First-principles data

ωB97M-V//ωB97X-D3(BJ) predicts that dissociative electron attachment to gas-phase AlF3(C2H4) yielding AlF2(C2H4)⁻ + F (remark: not checked against measurements) has a thermochemical reaction threshold ΔE(0 K) of 4.41 eV.
HSE06 on r2SCAN geometries gives an O atom (bonded to 2 In, 1 Ga and 1 Zn; 2.53 Å from the defect) at an O vacancy holding one H (charge -1; as H on metal; the missing O was bonded to 2 Ga and 1 Zn; nearest metals Ga at 1.6 Å, Zn at 1.7 Å, Ga at 2.1 Å, Ga at 3.1 Å and Zn at 3.5 Å) in amorphous InGaZnO4 quenched at 3 K/ps (remark: such values missed their lab check; a learned potential made the glass; it may ionize in a larger cell; metals trap two of the electrons, and in HSE06 such forms are almost never as stable as charge +1; the sign means little, as η is near 1) a ¹⁷O quadrupole coupling C_Q (eQV_zz/h) of 1.63 MHz.
scalar-relativistic r2SCAN gives the Ne + Ne system (two neutral atoms in free space) (lowest electronic state found, unrestricted calculation) a net number of unpaired spins at a separation of 0.9 Å of 2, a net number of unpaired spins at a separation of 1 Å of 2, a net number of unpaired spins at a separation of 1.1 Å of 0.00, a net number of unpaired spins at a separation of 1.2 Å of 0.00, a net number of unpaired spins at a separation of 1.3 Å of 0.00 and a net number of unpaired spins at a separation of 1.4 Å of 0.00.
r2SCAN predicts that Ca7 Ni4 Sn13 (space group P4/m, tetragonal) (DFT-r2SCAN optimised crystal structure) has an a-axis ρ₀λ figure of merit in the constant-mean-free-path approximation of 45.9 ×10⁻¹⁶ Ω m², a ρλ along the c axis at constant λ of 16.3 ×10⁻¹⁶ Ω m² and a ρλ product (constant mean free path, from the direction-averaged conductivity) of 28.6 ×10⁻¹⁶ Ω m².
TASK on r2SCAN+rVV10 geometries gives phosphorus-doped 2H-MoS2 (P63/mmc) at a doping level of 3.7×10²⁰ atoms/cm³ (1% S-site substitution) (bulk layered structure, periodically repeated neutral impurities, r2SCAN+rVV10 lattice of the pure host, spin-orbit coupling not included) (remark: the same calculation in HSE06 missed its lab check) an optical effective mass along c of the undoped host in the rigid-band approximation at the same hole concentration of 0.874 m_e and a m*_opt ⊥ c (rigid-band model of the undoped host at the same hole density) of 0.703 m_e.
HSE06 (partly with r2SCAN force constants) + T-matrix and Boltzmann transport gives the point defect Y(Ga) in As1 Ga1 (neutral point defects, number density 1·10²⁰ cm⁻³) (remark: the same calculation in r2SCAN missed its lab check; from a small supercell, whose images affect the defect strongly) a kL (T = 200 K) of 31.3 W m-1 K-1, a kL (T = 400 K) of 18.2 W m-1 K-1 and a kL (T = 600 K) of 12.9 W m-1 K-1.
RPBE//r2SCAN+rVV10 predicts that the reaction CH3* + H* → CH4(g) (recombinative desorption) at the two atoms of one dimer (Ge-CH3 and Ge-H) on otherwise chlorine-terminated Si(001)-2×1 surface (2.36 nm² supercell) (remark: not checked against measurements) has an energy of the separated products relative to the initial state of 0.55 eV, a reaction energy (to the adsorbed products, before desorption) of 0.65 eV and a ΔE_des (gaseous product) of -0.10 eV.
r2SCAN gives an In atom (neighbours O at 2.06, 2.08, 2.15, 2.21, 2.25 and 2.57 Å; nearest metal In at 3.11 Å; 5.37 Å from the defect) at an O vacancy (charge +1; the missing O was bonded to 3 In and 1 Ga; nearest metals In at 1.9 Å, In at 2.1 Å, Ga at 2.2 Å, In at 2.7 Å and Ga at 3.3 Å) in amorphous In-Ga oxide (In:Ga = 2:1) (remark: not checked against measurements; a learned potential made the glass; this method's Ga and In couplings were 30 to 70% too small in two measured radicals; the isotropic part lacks core polarization; this form is never the stable one in HSE06) a ¹¹⁵In Fermi contact hyperfine coupling of 54.3 MHz, a smallest-magnitude eigenvalue of the In-115 hyperfine matrix of 52.2 MHz, a middle eigenvalue of the In-115 hyperfine matrix (ordered by magnitude) of 52.5 MHz and a ¹¹⁵In HFCC (largest-magnitude principal component) of 58.1 MHz.